First-principles data

## orthorhombic Hf₆Fe₅Ga in Immm
r²SCAN results
electrons per atom (filled shells, Ga 4p): 2.6
band centre from the Fermi level (filled shells, Ga 4p): -2.92 eV

## monoclinic Ba₂GeTe₂Se₂ in P2₁/m
r2SCAN+rVV10 results
electron density of states mass: 1.6 m_e
effective density of conduction states at 300 K: 5.1e+19 per cm³
distance to the next conduction band: 0.29 eV
hole mass: 0.56 m_e
hole density of states mass: 0.68 m_e
effective density of valence states at 300 K: 1.4e+19 per cm³

## rhombohedral AgZnF₃ in R3̄
r²SCAN results
elastic constant (C15): 4.0 GPa

## cubic Ti₂RhAl in F4̄3m
r²SCAN results
nearest neighbours (Ti–Al): 2.70 Å
nearest neighbours (Ti–Rh): 2.70 Å
nearest neighbours (Ti–Ti): 2.70 Å